Computed values

amorphous InGaZnO4 of low density (4.75 g/cm³), Ga atom (with a share of the trapped electrons; neighbours O at 1.84, 1.89 and 1.92 Å; nearest metal In at 2.62 Å; 3.68 Å from the defect) at interstitial H (charge -1; as a hydroxyl; nearest metals Ga at 2.4 Å, Zn at 2.5 Å, In at 2.5 Å, Zn at 3.0 Å and In at 3.0 Å) / HSE06 ΔSCF on r²SCAN geometries (remark: not checked against measurements; a learned potential made the glass; it may ionize in a larger cell; metals trap two of the electrons, and in HSE06 such forms are almost never as stable as charge +1; without the cell's charged background, about 0.2 eV higher per unit of positive charge) / core-level Ga 2p binding-energy shift (relative to its element's mean in the defect-free film): -1.04 eV
non-crystalline Ga₂O₃, Ga atom (neighbours O at 1.84, 1.86, 1.89 and 1.90 Å; nearest metal Ga at 3.18 Å), quenched structure 3, no defects / LAK ΔSCF on r²SCAN geometries (remark: not checked against measurements; a learned potential made the glass) / core-level Ga 2p binding-energy shift (relative to its element's mean in the defect-free film): 0.03 eV